DFT results

| crystal | case | functional | remark | electronic energy of the product complex relative to the separated reactants [kJ/mol] |
|---|---|---|---|---|
| W–O bond cleavage in WO2(OH)-OWO2OH (a cluster model of WO3) by HF in aqueous solution | 3 further explicit waters, etchant at 1 mol/L, a path on which the metal first binds the new group | ωB97M-V/SMD//B3LYP-D4 | this method missed its lab check; includes the metal's uptake of water; the metal may hold too few waters; forms with a further bridge, which can be much lower, were left out | -109.3 |
| the aqueous cleavage of the In-O bond of [In(OH)3-OSi(OH)3]⁻ (a cluster model of a silicate of In) by HF | 3 further explicit waters, etchant at 1 mol/L, a path on which the metal first binds the new group | ωB97M-V/SMD//B3LYP-D4 | this method missed its lab check; includes the metal's uptake of water; the metal may hold too few waters; forms with a further bridge, which can be much lower, were left out | -94.1 |
| the aqueous cleavage of the Si-Si bond of SiH2(OH)-SiH3 (a cluster model of silicon) by OH⁻ with N(CH3)4⁺ | 3 further explicit waters, etchant at 1 mol/L, its parts already together, associative path | ωB97M-V/SMD//B3LYP-D4 | this method missed its lab check | -171.2 |
| Hf–O bond cleavage in the hafnium silicate cluster model Hf(OSiH3)2(OH)–OSiH3 by HF with H3O⁺ in aqueous solution | 3 further explicit waters, etchant at 1 mol/L, its parts already together, a path on which the metal first binds the new group | ωB97M-V/SMD//B3LYP-D4 | this method missed its lab check; includes the metal's uptake of water; the metal may hold too few waters; forms with a further bridge, which can be much lower, were left out | -182.4 |